Computed values

rev-vdW-DF2 run on dissociation of adsorbed MoF₆ into adsorbed MoF₅ and F on CO-precovered Mo(110) (10.7 CO per nm²), 1.12 nm² surface supercell (remark: this method missed its lab check on clean surfaces' barriers; any barrier to entering the layer is left out) finished: transition-state energy referenced to the vapour-phase reactant = 0.07 eV
RPBE//rev-vdW-DF2 run on the reaction RuO4* → RuO3* + O* on Ru(0001) precovered with 5.9 CH3 per nm², 1.02 nm² cell (remark: any barrier to entering the layer is left out; the top lies below the separated reactants or products) finished: transition-state energy referenced to the vapour-phase reactant = -1.56 eV